Calculated properties

Formula & Space group & Case & Theory & Remark & Lattice thermal conductivity at 300 K (with only the defect's mass change) [W/(m K)] & Lattice thermal conductivity at 300 K (with only the defect's force-constant change) [W/(m K)] \\
\hline
4H-SiC & P63mc & Zn on C's site, 4H polytype, hexagonal (h) C site, neutral, 2 unpaired electrons, 1e20 defects/cm³, averaged over directions & PBEsol (partly with r²SCAN force constants) + T-matrix and Boltzmann transport & the same calculation in r2SCAN missed its lab check; leaves out scattering by the defect's spin or reorientation; may not be converged in the phonon mesh; from a small supercell, whose images affect the defect strongly; sensitive to a small gap between the defect's levels & 206 & 140 \\